Calculated properties

When CrNb6Ru5 [Cmmm] is calculated with r2SCAN, the net magnetic moment μ is 0.0 μB per atom. We ran r2SCAN on CaNiAs [I41md] and found that its minimum nickel–arsenic bond distance d_min is 2.32 Å and its minimum calcium–nickel bond distance d_min is 3.05 Å. We ran r2SCAN on PSc5Se5 [C2/m] and found that its cell volume per atom is 22 A^3/atom. When CuGa3Sr2Zn4 [P-4m2] is calculated with r2SCAN, the ε2^inter(3 eV) is 9.7 and the ε2^inter(5 eV) is 5.3. We ran r²SCAN+rVV10 on C12H16Br2O2 [P-1] and found that its mh* at 13° from [111] is 5.3 mₑ, its hole effective mass at 17° from the c* axis is 17 mₑ and its mh* at 14° from [1−10] is 18 mₑ. We ran r²SCAN+rVV10 on CaLa2MgO [P4/mmm] and found that its volume-normalized absorption cross section of a small nanosphere in water (400–700 nm) is 32 μm²/μm³ and its volume-normalized absorption cross section of a small nanosphere in water (700–1350 nm) is 6.9 μm²/μm³. We ran HSE06 on Be2CsHO8P2 [P-1] and found that its calculated VBM–CBM gap is 7.6 eV. When BiCa2PSr [P4/mmm] is calculated with r²SCAN+rVV10, the minimum calcium–phosphorus bond distance d_min is 2.70 Å, the minimum strontium–phosphorus bond distance d_min is 2.86 Å and the minimum strontium–bismuth bond distance d_min is 3.82 Å. When NbRu5Zr4 [P4/mmm] is calculated with r2SCAN, the plasma energy is 4.08 eV, the root-mean-square Fermi velocity is 5.09 ×10⁵ m/s, the resistivity–mean free path product (ρλ) is 16.9 ×10⁻¹⁶ Ω m², the min. plasma freq. is 3.31 eV, the largest principal value of ωp is 4.42 eV and the ρλ product along the best axis is 14.2 ×10⁻¹⁶ Ω m². We ran r2SCAN on BaCaAuSi3 [Fmmm] and found that its Fermi-level density of states is 0.14 per eV per atom. We ran r²SCAN shifted to the HSE06 gap on La4O12Zr3 [P1] and found that its long-wavelength index of refraction is 2.03, its clamped-ion dielectric permittivity ε(∞) is 4.14, its RI at 589 nm is 2.07, its long-wavelength refractive-index anisotropy is 0.040, its optical anisotropy Δn (589 nm) is 0.044 and its Abbe number Vd is 39. We ran r²SCAN+U shifted to the HSE06 gap on AgF8Ni2Zn [C2/m] and found that its index of refraction at 41° to the a-axis for a wavelength of 589 nm is 1.60, its n at 589 nm along the indicatrix axis 44° from the crystallographic c axis is 1.84 and its refractive index along the b axis at 589 nm is 1.92.